Computed values

1. CH₂ on the bare tungsten (110) surface, coverage 0.88 per nm², intact: vdW-DF2 minimum C-W distance between adsorbate C and surface W 2.27 Å